monoclinic Ba2P2Se6 (space group #14) by r2SCAN+rVV10 -> principal EFG component Vzz at the Ba site -3.54 ×10²¹ V/m², asymmetry parameter of the electric field gradient at Ba 0.81, Ba quadrupolar coupling constant CQ (absolute value) 20.2 MHz, max. NQR freq. (Ba) 11.2 MHz, principal EFG component Vzz at the P site 0.28 ×10²¹ V/m², asymmetry parameter of the electric field gradient at P 0.51
monoclinic BaBi2O4 (space group #12) by HSE06 -> calculated electronic band gap 3.72 eV
trigonal CaTaNbO6 (space group #163) by r2SCAN -> calculated slope of the minimum direct gap vs. ln(V/V0) -0.69 eV, bulk modulus −V(∂P/∂V) 97.3 GPa
orthorhombic La6Ni2Au (space group #71) by r2SCAN -> density of states at the Fermi energy 0.84 per eV per atom
hexagonal LaIr3B2 (space group #191) by r2SCAN -> La 5d PDOS at EF (states/eV/La atom) 0.16, La 4f PDOS at EF (states/eV/La atom) 0.055, Ir 5d PDOS at EF (states/eV/Ir atom) 0.38, B 2p PDOS at EF (states/eV/B atom) 0.14
Cr2GeC (space group R-3m) by r2SCAN -> worst-axis ρ0λ 112 ×10⁻¹⁶ Ω m²
AgCu2AsS4 (space group I-42m) by r2SCAN -> S quadrupolar coupling constant CQ (absolute value) 32.0 MHz, max. NQR freq. (S) 16.0 MHz
tetragonal Zr5Mn (space group #123) by r2SCAN + spin-orbit coupling -> magnetic polarization J (spin only) 0.30 T
triclinic C24H32Cl2N8O2Pt (space group #2) by r2SCAN+rVV10 -> electron effective mass at 15° from the b axis 2.0 m0, effective mass of electrons at an angle of 20° to [111] 4.3 m0, electron effective mass along [10−1] 14 m0
monoclinic Na2MoO2F4 (space group #14) by r2SCAN shifted to the HSE06 gap -> optical absorption edge at 1 μm⁻¹ (direct transitions only) 5.38 eV, calculated absorption onset relative to the band gap 0.12 eV, optical absorption edge at 10 μm⁻¹ (direct transitions only) 6.30 eV, coefficient of direct absorption for 589 nm light 0.00 per μm, η_max of an ideal 0.5 μm thick solar cell (direct transitions only) 0.0 %
orthorhombic CsRbZnF5 (space group #47) by HSE06 -> calculated smallest direct gap 1.66 eV
RbAlTi3O8 (space group Cm) by r2SCAN -> dNN(Ti–O) 1.85 angstrom, dNN(Al–O) 1.86 angstrom, smallest rubidium–rubidium separation d_min 2.96 angstrom
Sc6Ir5Ag (space group Immm), 193Ir Mössbauer spectrum by r2SCAN -> mean isomer shift δ with respect to metallic iridium 1.36 mm/s
tetragonal Cu2FeSnSe4 (space group #121) by r2SCAN -> average spin moment per Fe atom including induced moments 4 μB
rhombohedral Co2Ti3P6TeO24 (space group #146) by r2SCAN+U -> incompressibility 102 GPa
orthorhombic Sr2Rh5Zn5 (space group #47) by r2SCAN (remark: metallic, and in good metals electrons carry most of the heat) -> K/μ 2.18, longitudinal elastic wave velocity (vl) 4.78 km s⁻¹, shear wave velocity 2.55 km s⁻¹, Debye-averaged speed of sound 2.85 km s⁻¹, TD 328 K, theoretical minimum κL 0.82 W/m-K
cubic FeCoIrGa (space group #216) by r2SCAN (remark: metallic, and in good metals electrons carry most of the heat) -> K/μ 2.61, longitudinal elastic wave velocity (vl) 5.23 km s⁻¹, shear wave velocity 2.63 km s⁻¹, Debye-averaged speed of sound 2.95 km s⁻¹, TD 376 K, theoretical minimum κL 1.1 W/m-K
Ho3TaO7 (space group C2221) by r2SCAN -> electron density-of-states effective mass 1.7 m0, NC (300 K) 5.6e+19 per cm³, energy offset of the second conduction band from the first 0.10 eV, mh* 2.0 m0, hole DOS mass mdh 2.1 m0, 300 K effective density of valence-band states NV 7.8e+19 per cm³
rhombohedral Rb2LiRhF6 (space group #166) by r2SCAN -> dNN(Rh–F) 1.98 angstrom, dNN(Li–F) 1.99 angstrom, dNN(Rb–F) 2.86 angstrom
cubic antiperovskite Sr3GeO by r2SCAN+rVV10 -> n(Ge 4s) per atom summed over filled states 1.7, barycentre of the filled part of the Ge 4s band referenced to the valence band edge Ev -7.57 eV, n(Ge 4p) per atom summed over filled states 4.4, barycentre of the filled part of the Ge 4p band referenced to the valence band edge Ev -1.41 eV, n(O 2p) per atom summed over filled states 5.4, barycentre of the filled part of the O 2p band referenced to the valence band edge Ev -4.72 eV
BaPdBr5 (space group C2/c) by r2SCAN+rVV10 -> principal EFG component Vzz at the Ba site -5.78 ×10²¹ V/m², asymmetry parameter of the electric field gradient at Ba 0.88, Ba quadrupolar coupling constant CQ (absolute value) 33.0 MHz, max. NQR freq. (Ba) 18.5 MHz
cubic NaAg3VSe4 (space group #215) by r2SCAN+rVV10 -> total magnetic moment per atom 0.11 μ_B/atom
HfMoSb4 (space group Cm) by r2SCAN -> percentage of solar radiation absorbed by an opaque slab 49 %, visible light transmission (VLT) through a 10 nm film 18 %, energy width ΔE of the hyperbolic window 0.00 eV, mean imaginary part of the interband dielectric function from 800 to 2500 nm 20
orthorhombic ordered Hg0.5Zn0.5Te (space group #31) by r2SCAN+rVV10 -> modulus of rigidity 18.3 GPa, modulus of elasticity 48.6 GPa, Poisson's ratio 0.33, density 6.94 g/cm³, bulk modulus −V(∂P/∂V) 47.0 GPa, Ranganathan–Ostoja-Starzewski anisotropy index 0.95